Computed values

At the PBE0-D3(BJ)/SMD//B3LYP-D4 level, the aqueous cleavage of the Si-O bond of SiF3-OH by H3PO4 (3 further explicit waters, etchant at 1 mol/L, associative path) (remark: this method missed its lab check) shows a ΔG of the first intermediate (adduct) vs. separated reactants at 25 °C of 11.8 kJ/mol, a TS2 free energy referenced to the free reactants (H-transfer step, T = 25 °C) of 20.6 kJ/mol, a Gibbs free energy of the second intermediate (adduct) relative to the separated reactants at 25 °C of 20.4 kJ/mol and a ΔG of the product complex vs. separated reactants (25 °C) of 40.7 kJ/mol.
At the ωB97M-V/C-PCM//B3LYP-D4 level, Si nitride Si-N scission by H3PO4 (SiF3-NH2 cluster, aqueous phase) (microsolvated by 3 extra waters, 1 mol/L etchant, associative route) (remark: this method missed its lab check) shows a ΔG of the first intermediate (adduct) vs. separated reactants at 25 °C of 11.9 kJ/mol.
At the ωB97M-V/C-PCM//B3LYP-D4 level, the splitting of the SiF2-Si bond by NH2O⁻ at a (100)-type edge atom of a water-solvated ten-atom silicon cage with dangling bonds saturated by hydrogen (microsolvated by 3 extra waters, 1 mol/L etchant, associative route) (remark: this method missed its lab check) shows a ΔG of the first intermediate (adduct) vs. separated reactants at 25 °C of -55.6 kJ/mol, a G(TS2) − ΣG(isolated reactants) for the Si–O bond-forming step at 25 °C of -21.9 kJ/mol, a Gibbs free energy of the second intermediate (adduct) relative to the separated reactants at 25 °C of -29.3 kJ/mol, a Gibbs free energy change for forming the third intermediate (adduct) from the isolated reactants at 25 °C of -60.3 kJ/mol, a Gibbs free energy of INT4 relative to the separated reactants (bond broken, new group on the centre) at 25 °C of -68.6 kJ/mol and a G_rel (TS5, H transfer, 25 °C, zero at separated reactants) of -58.0 kJ/mol.
According to ωB97M-V/SMD//B3LYP-D4, Si–O bond scission by water in the low-k SiOCH cluster model Si(CH3)2F–OSiH3 under aqueous conditions (neat H₂O, associative path, 3 added explicit H₂O) (remark: this method missed its lab check) has a ΔG of the first intermediate (adduct) vs. separated reactants at 25 °C of 91.2 kJ/mol and a Gibbs free energy of the second intermediate (adduct) relative to the separated reactants at 25 °C of 94.8 kJ/mol.
According to ωB97M-V/SMD//B3LYP-D4, HCl attack on a Ge(OH)-OGeOH cluster representing GeO with Ge–O bond rupture in aqueous medium (microsolvated by 3 additional H2O, c(preassociated etchant) = 1 mol/L, associative path) (remark: this method missed its lab check) has a ΔG of the first intermediate (adduct) vs. separated reactants at 25 °C of -30.3 kJ/mol, a TS2 free energy referenced to the free reactants (H-transfer step, T = 25 °C) of -8.0 kJ/mol, a Gibbs free energy of the second intermediate (adduct) relative to the separated reactants at 25 °C of -14.8 kJ/mol, a ΔG(TS3, H transfer) vs. separated reactants at 25 °C of -8.7 kJ/mol, a Gibbs free energy change for forming the third intermediate (adduct) from the isolated reactants at 25 °C of -23.7 kJ/mol and a Gibbs energy of the fourth transition state relative to the separated reactants (Ge-Cl forms and Ge-O breaks, 25 °C) of -8.2 kJ/mol.
According to ωB97M-V/C-PCM//B3LYP-D4, the reaction of HF2⁻ with SiF3-CH2NH2 in water that breaks the Si-C bond (cluster model of an as-made or post-plasma low-k film) (microsolvated by 3 extra waters, 1 mol/L etchant, associative route) (remark: this method missed its lab check) has a ΔG of the first intermediate (adduct) vs. separated reactants at 25 °C of -52.4 kJ/mol, a G(TS2) − ΣG(isolated reactants) for the Si–F bond-forming step at 25 °C of -29.5 kJ/mol, a Gibbs free energy of the second intermediate (adduct) relative to the separated reactants at 25 °C of -74.5 kJ/mol, a Gibbs energy of the third transition state relative to the separated reactants (Si-C breaks and 3 H transfers, 25 °C) of 47.5 kJ/mol and a ΔG of the product complex vs. separated reactants (25 °C) of -177.2 kJ/mol.
At the PBE0-D3(BJ)/SMD//B3LYP-D4 level, the aqueous oxidation of the Si-Sn bond of SiF3-SnH3 (a cluster model of SiGeSn) by H2O2 (3 further explicit waters, etchant at 1 mol/L, multistep oxidation) (remark: this method missed its lab check) shows a ΔG of the first intermediate (adduct) vs. separated reactants at 25 °C of 24.6 kJ/mol, a G(TS2) − ΣG(isolated reactants) for the Si–O bond-forming step at 25 °C of 60.3 kJ/mol, a Gibbs free energy of the second intermediate (adduct) relative to the separated reactants at 25 °C of 54.7 kJ/mol and a G_rel(TS3) referenced to separated reactants, Sn-O bond making, Si-Sn and O-O bond breaking plus H transfer, 25 °C of 59.5 kJ/mol.
At the LC-ωPBE-D3(BJ)/SMD//B3LYP-D4 level, H3PO4 attack on a Si(OSiH3)(OH)F-OSiH3 cluster representing SiO2 with Si–O bond rupture in aqueous medium (microsolvated by 3 extra waters, 1 mol/L etchant, associative route) (remark: this method missed its lab check; a structure keeps a stray imaginary mode) shows a ΔG of the first intermediate (adduct) vs. separated reactants at 25 °C of 28.3 kJ/mol.
According to DLPNO-CCSD(T)/CBS//B3LYP-D4 plus ωB97M-V/SMD solvation, the aqueous cleavage of the Si-H bond of SiH(SiH3)F-H (a cluster model of silicon) by OH⁻ (3 further explicit waters, etchant at 1 mol/L, associative path) (remark: this method missed its lab check) has a ΔG of the first intermediate (adduct) vs. separated reactants at 25 °C of -14.3 kJ/mol, a ΔG of the second intermediate vs. separated reactants (bond broken, new group bound to the center, 25 °C) of 24.2 kJ/mol and a ΔG of the product complex vs. separated reactants (25 °C) of -95.9 kJ/mol.
At the r2SCAN-D4/SMD//B3LYP-D4 level, Si-Si bond cleavage in SiF3-SiH2F (a cluster model of silicon) by F⁻ in aqueous solution (microsolvated by 3 extra waters, 1 mol/L etchant, associative route) (remark: this method missed its lab check) shows a ΔG of the first intermediate (adduct) vs. separated reactants at 25 °C of -36.1 kJ/mol, a G(TS2) − ΣG(isolated reactants) for the Si–O bond-forming step at 25 °C of -23.1 kJ/mol, a Gibbs free energy of the second intermediate (adduct) relative to the separated reactants at 25 °C of -30.4 kJ/mol, a free-energy change for forming the third intermediate (cleaved bond, new group at the reaction centre) from the separated reactants at 25 °C of 3.6 kJ/mol, a ΔG(TS4) vs. separated reactants (2 H transfers, 25 °C) of 9.9 kJ/mol and a ΔG of the product complex vs. separated reactants (25 °C) of -153.4 kJ/mol.